Simulation summary

Crystal & Symmetry & System & Method & Remark & Result \\
\hline
Pb$_{2}$AlGaMn$_{2}$ & No. 99 & lattice parameters set to Mn$_{2}$GaAlSn$_{2}$ values & SCAN & - & N(E) within ~0.2 eV of E$_{F}$ 0.516 states/eV per atom; spin polarization near E$_{F}$ -34.89 %; maximum local spin moment 3.487 Bohr magnetons \\
AgNb & No. 123 & +3% (001) biaxial strain & DFT-PBEsol & - & N(E) within ~0.2 eV of E$_{F}$ 0.963 states/eV per atom; ⟨v$_{F}$⟩ 5.220 10⁵ m/s; strain energy per atom 13.65 meV/atom; average in-plane stress (tensile positive) 3.935 GPa \\
VWS₂Se₂ & #187 & lattice fixed to that of TaWS₂Se₂ & DFT (r2SCAN) & - & N(E) within ~0.2 eV of E$_{F}$ 0.198 states/eV per atom; spin polarization near E$_{F}$ 18.49 %; maximum local spin moment 1.148 Bohr magnetons \\
α-elemental magnesium & - & - & DFT-PBEsol & - & N(E) within ~0.2 eV of E$_{F}$ 0.411 states/eV per atom; ⟨v$_{F}$⟩ 9.907 10⁵ m/s \\
MoNb$_{2}$TiN$_{4}$ & No. 156 & +1% (11$\bar{2}$0) biaxial strain & rSCAN & - & N(E) within ~0.2 eV of E$_{F}$ 0.358 states/eV per atom \\
NiCoW$_{2}$ & No. 123 & - & DFT-PBE & not the ground state & N(E) within ~0.2 eV of E$_{F}$ 1.176 states/eV per atom; spin polarization near E$_{F}$ 1.19 %; maximum local spin moment 0.546 Bohr magnetons \\
Pt2BeAg & Fm-3m & - & optB88-vdW & doubtful & N(E) within ~0.2 eV of E$_{F}$ 0.174 states/eV per atom \\
MoSi2-type Ni$_{2}$Ta & - & under 10 GPa pressure & DFT-PBEsol & - & N(E) within ~0.2 eV of E$_{F}$ 0.438 states/eV per atom; ⟨v$_{F}$⟩ 4.212 10⁵ m/s \\
CdGePSb & No. 160 & - & rev-vdW-DF2 & - & N(E) within ~0.2 eV of E$_{F}$ 0.526 states/eV per atom; ⟨v$_{F}$⟩ 3.605 10⁵ m/s \\
CuAgIrPt & No. 156 & - & DFT (r2SCAN) & - & N(E) within ~0.2 eV of E$_{F}$ 0.754 states/eV per atom; ⟨v$_{F}$⟩ 4.478 10⁵ m/s; spin polarization near E$_{F}$ -18.45 %; maximum local spin moment 0.645 Bohr magnetons \\
B2 RuZr & Pm-3m & - & DFT-PBEsol & - & N(E) within ~0.2 eV of E$_{F}$ 0.304 states/eV per atom; ⟨v$_{F}$⟩ 5.951 10⁵ m/s \\
V$_{3}$Se$_{4}$ & No. 12 & +2% (001) biaxial strain, out-of-plane dimension fixed & DFT-PBEsol & - & N(E) within ~0.2 eV of E$_{F}$ 0.491 states/eV per atom; spin polarization near E$_{F}$ 19.16 %; maximum local spin moment 1.710 Bohr magnetons; strain energy per atom 7.871 meV/atom; average in-plane stress (tensile positive) 3.862 GPa \\